Formula & Space group & Functional & Remark & E$_{mix}$ (ref. Sc$_{2}$Ru$_{3}$Sn and Sc$_{2}$Mn$_{3}$Sn, both P-3m1) [meV per atom] \\
\hline
Sc$_{2}$Mn$_{2}$RuSn & C2/m & r2SCAN+rVV10 & doubtful: it includes the strain energy of another functional's geometry & -20.66 \\